Computed values

crystal  space group  system  functional  remark  volume per atom [Å³ per atom]
CuAu-ordered AlGaN$_2$  P-4m2, no. 115  +3% axial strain in the [001] direction  PET-MAD-S 1.6+D3(BJ) (machine-learned potential)  -  11
HfTaTi2O8  Pmmm  -  PET-OMat-S (machine-learned potential)  -  12
trigonal Sn$_3$Ag$_2$Au$_3$Pd$_4$  P-3m1, no. 164  -2.4% biaxial strain parallel to (11-20)  PBEsol  -  17
orthorhombic In$_3$Sb  Pmm2, no. 25  -3.6% biaxial strain parallel to (100)  PET-OMAD-S (machine-learned potential)  doubtful: it relaxed to a cell whose proportions differ from the given one's by over 8%  26